{"formula": "Li2Zn2PAs", "sg": "R3m", "case": "substitutional S on the P site, biaxial ε_∥ = +1.2% in (0001) ({111} in cubic indices), 1/4 substitution", "xc": "PBE", "substitution energy [eV]": 0.19}
{"formula": "ZnSiN2", "sg": "R3m", "case": "substitutional Ga on the Si site, substitution level 1/7", "xc": "PBEsol", "substitution energy [eV]": 1.03}
{"formula": "Al6PAs3Sb2", "sg": "P1", "case": "substitutional S on the As site (site 3 of 3), substitution level 1/6", "xc": "LDA", "remark": "doubtful: it includes the strain energy of another functional's geometry", "substitution energy [eV]": -0.10}
{"formula": "trigonal SbI3", "case": "substitutional Ge on the Sb site, doped at 1 in 8, biaxially strained by -0.5% in the (0001) plane", "xc": "PBEsol+D3", "remark": "doubtful: it includes the strain energy of another functional's geometry", "substitution energy [eV]": 0.57}
{"formula": "IrPdGe", "sg": "P31m", "case": "As substituting for Ge (next to 3 Ir and 6 Pd), 1 in 9", "xc": "PET-MAD-S 1.6 (machine-learned potential)", "substitution energy [eV]": -0.03}
{"formula": "alpha-Si3N4", "case": "substitutional Ga on the Si site (site 1 of 2), substitution level 1/12", "xc": "PET-OMat-S (machine-learned potential)", "substitution energy [eV]": 3.06}
{"formula": "Cd3ZnSe3Te", "sg": "P3m1", "case": "substitutional Cl on the Te site, substitution level 1/4", "xc": "PBEsol", "substitution energy [eV]": 0.41}
{"formula": "Ga4PbSi", "sg": "R3m", "case": "substitutional Mg on the Pb site, substitution level 1/4", "xc": "PET-OMAD-S (machine-learned potential)", "substitution energy [eV]": -0.34}
{"formula": "K3TaO8", "sg": "I-42m", "case": "substitutional Rb on the K site (8-fold site), substitution level 1/6", "xc": "PBEsol", "substitution energy [eV]": 0.06}
{"formula": "CsGaRe2O6", "sg": "P4/mmm", "case": "Nb substituting for Re, 1 in 6", "xc": "PET-MAD-S 1.6 (machine-learned potential)", "substitution energy [eV]": -4.07}
{"formula": "GeSi3O8", "sg": "C2", "case": "substitutional Ga on the Si site (site 2 of 2), substitution level 1/6", "xc": "PBE", "substitution energy [eV]": 5.69}
{"formula": "TiAs", "sg": "P63/mmc", "case": "Ta substituting for Ti, 1 in 16", "xc": "RPBE", "remark": "doubtful: it includes the strain energy of another functional's geometry", "substitution energy [eV]": 1.26}